First-principles data

compound  system  functional  remark  position of the +1/0 charge transition level relative to the valence-band maximum of 4H-SiC [eV]
Si_C defect near the SiO2/4H-SiC(11-20) interface after nitridation of the SiO2  6.8 Å into the 4H-SiC from interface 2, at a site bonded to 4 Si  HISS  one site in one model; the same calculation in HSE06 missed its lab check  0.45